Computed values

Crystal  System  Method  Remark  Electric quadrupole coupling constant C_Q of the O-17 nucleus [MHz]
amorphous In-Ga-Zn oxide (In:Ga:Zn = 3:1:1)  O atom (bonded to 3 In and 1 Zn; 3.06 Å from the defect) at an O vacancy holding two H (charge +2; as one H on metal and a hydroxyl; the missing O was bonded to 3 In and 1 Zn; nearest metals In at 2.1 Å, In at 2.2 Å, Zn at 2.7 Å, In at 2.7 Å and Zn at 2.9 Å)  HSE06 on r2SCAN geometries  such values missed their lab check; a learned potential made the glass  1.45